First-principles data

With ωB97X-D3(BJ), we obtain for gaseous IF (name: iodine monofluoride) an energy of zero-point vibrations of 0.040 eV and a harmonic wavenumber (ω_e) of 643 cm^-1. With r²SCAN with spin–orbit coupling + Boltzmann transport with a constant mean free path, we obtain for orthorhombic Ti₃Rh₅ (space group #55) (r2SCAN cell and atomic positions, with b > a > c) (remark: not checked against measurements) a Δρ_⊥/ρ_0 (orbital, averaged over three axes, Bλ = 100 T·nm) of 2.4 %, a Δρ_⊥/ρ_0 (orbital, averaged over three axes, Bλ = 1000 T·nm) of 50 %, a longitudinal Lorentz-force magnetoresistance Δρ/ρ_0 (three-axis mean, B × mean free path = 100 T nm) of 0.73 % and a longitudinal Lorentz-force magnetoresistance Δρ/ρ_0 (three-axis mean, B × mean free path = 1000 T nm) of 13 %. With PBE0-D3(BJ)//ωB97X-D3(BJ), we obtain for the product complex for the gas-phase ligand-exchange reaction MoF₆ + Al(C₂H₅)₃ → Mo(C₂H₅)F₅ + Al(C₂H₅)₂F (spin multiplicity 1) (remark: not checked against measurements) an enthalpy relative to the separated reactants at 298 K of -182.4 kJ/mol. With r²SCAN+rVV10, we obtain for the reaction Mo(CO)6 → Mo(CO)5* + CO* at a full inhibitor layer of ethanethiol (bound by EtSH → C2H5S* + ½ H2; 6.1 per nm²), less one molecule per cell, on bare W(110) (1.48 nm² cell) (remark: not checked against measurements; other bonds change too; the inhibitors move aside, over an unknown barrier) an adsorbed-product state energy with respect to the isolated reactants of -2.47 eV. With DFT-r2SCAN, we obtain for N on O's site next to Si on Hf's site in HfZrO4 (space group Pc) (polar orthorhombic phase, Hf and Zr in alternate (001) planes, charge -1, on the O site with 2 Hf at 2.12 to 2.24 Å and 2 Zr at 2.15 to 2.26 Å, atom: N with 1 Si at 1.67 Å, 2 Zr at 2.21 to 2.27 Å and 1 Hf at 2.23 Å, part of the defect) a N Bader charge q (ground state) of -1.93 e. With r²SCAN-D4/SMD//B3LYP-D4 with no outer waters, we obtain for the complexation equilibrium [Sr(H₂O)₉]²⁺ + NO₃⁻ ⇌ [Sr(NO₃)(H₂O)₈]⁺ + H₂O in water (ligand, in any protonation state: nitrate) (remark: the same calculation in ωB97M-V/SMD missed its lab check; the method's mean absolute error on like measurements is 8.8 log units) a log10 of the association constant at 25 °C of 0.3. With HSE06-D3(BJ)//r²SCAN+rVV10 with a CCSD(T) cluster correction, we obtain for the etch step (*Ge)2SiF2 + F(g) → (*Ge)SiF3 + *Ge• (F• breaking the Si-Ge back bond, from the Si side; once the site has reacted with 1 F2; Ge in place of two of the site's Si neighbours) on silicon (100)-(2×1) with a single fluorine on each dimer atom (cell area 1.18 nm²) (remark: not checked against measurements; the path was followed in a higher electronic state) a reaction energy from the separated reactants to the product of -4.09 eV. Calculations on SiHF adsorbed on Ni/Si-terminated NiSi(111) with r²SCAN+rVV10//rev-vdW-DF2 (remark: the same calculation in rev-vdW-DF2 missed its lab check) yield a formation energy referenced to gas-phase HF, SiH₄ and H₂ of -2.04 eV. Calculations on the reaction [C4H9S]* + MoO2Cl2 → Cl* + [C4H9S]MoO2Cl at a full inhibitor layer of butanethiol (bound by BuSH → C4H9S* + ½ H2; 6.1 per nm²) on bare Co(0001) slab (supercell area 1.47 nm², p_gas = 10 Pa) with transition-state theory on optB88-vdW//r²SCAN+rVV10 (remark: not checked against measurements; from a constrained structure, not a true saddle; the separated products may be too high; the top may be a constrained point on the way into the layer; with estimated vibrations) yield a log10 of the site-normalized net reaction rate in s⁻¹ at 250 °C, with competing channels neglected of -22.4, a log10 of the site-normalized net reaction rate in s⁻¹ at 400 °C, with competing channels neglected of -17.5 and a log10 of the site-normalized net reaction rate in s⁻¹ at 550 °C, with competing channels neglected of -14.3. Calculations on the vapor-phase elimination of atomic Cl from SiF₃Cl to give SiF₃ with CCSD(T)//ωB97X-D3(BJ) (remark: not checked against measurements) yield a bond dissociation energy (BDE) at 0 K of 5.05 eV. Calculations on gaseous RhMeCl⁻ (triplet, anion of: chloro(methyl)rhodium) with ωB97X-D3(BJ) yield a Rh-C internuclear distance of 2.105 Å, a Rh-Cl internuclear distance of 2.376 Å and a C–Rh–Cl valence angle of 170 deg. Calculations on the reaction [C5H7O2]* + Ru(tmm)(CO)3 → [C5H7O2]Ru(tmm)(CO)2* + CO (Ru(tmm)(CO)3 = tricarbonyl(trimethylenemethane)ruthenium) at a full inhibitor layer of acetylacetone (enol) (bound by Hacac → C5H7O2* + ½ H2; 2.7 per nm²) on bare Cu(111) slab (supercell area of 1.48 nm²) with optB88-vdW//r²SCAN+rVV10 (remark: not checked against measurements; from a constrained structure, not a true saddle) yield an apparent barrier (transition state vs. separated reactants) of 1.50 eV and an energy barrier with respect to the adsorbed state of 2.00 eV. With rev-vdW-DF2, we obtain for CH3CCH adsorbed on Mo(110) a shortest interfacial C–Mo bond, adsorbate C to surface Mo of 2.16 Å, a longest intra-adsorbate C-H bond length of 1.11 Å and a longest intra-adsorbate C-C bond length of 1.52 Å. With HSE06 on r²SCAN+rVV10 geometries, we obtain for a bilayer of MoSSe (Se-Mo-S from the bottom) on MoSSe (S-Mo-Se from the bottom) in AbA BaB stacking (registry given bottom first, anions in caps) (remark: not checked against measurements) a valence band maximum at the Γ point with respect to the top-surface vacuum level of -6.290 eV, a layer 1 character of the valence-band maximum (bottom layer = 1) of 50 %, a layer 2 character of the valence-band maximum (bottom layer = 1) of 50 %, a CBM energy at 0.55 of the distance from Γ to K, referenced to the top-surface vacuum level of -4.431 eV, a wavefunction weight on layer 1 from the bottom at the conduction band edge E_c of 50 % and a wavefunction weight on layer 2 from the bottom at the conduction band edge E_c of 50 %. With HSE06 on r²SCAN geometries, we obtain for an In atom (neighbours O at 2.06, 2.07, 2.08 and 2.10 Å; nearest metal Zn at 3.01 Å; 3.78 Å from the defect) at an O vacancy holding one H (charge 0; as H on metal; the missing O was bonded to 1 Ga and 3 Zn; nearest metals Ga at 1.6 Å, Zn at 1.8 Å, Zn at 2.2 Å, Zn at 3.7 Å and Zn at 3.8 Å) in amorphous InGaZnO4 of low density (4.75 g/cm³) (remark: not checked against measurements; a learned potential made the glass; this method's Ga and In couplings were 30 to 70% too small in two measured radicals; the isotropic part lacks core polarization; this form is never the stable one in HSE06) an A_iso(¹¹⁵In) of 151 MHz, a ¹¹⁵In HFCC (smallest-magnitude principal component) of 147 MHz, a middle eigenvalue of the In-115 hyperfine matrix (ordered by magnitude) of 148 MHz and a principal value of A(¹¹⁵In) with the largest magnitude of 159 MHz. Calculations on Mo_Nb at the unstable stacking fault along the 1/2[1-11] slip path on (110) in cubic Nb (space group #229) with RPBE on r²SCAN geometries (remark: not checked against measurements) yield a ΔE_seg (site adjacent to the fault plane, nearest position, negative = segregation favored) of 0.191 eV and a ΔE_seg (most favorable site near the fault, negative = segregation favored) of -0.003 eV.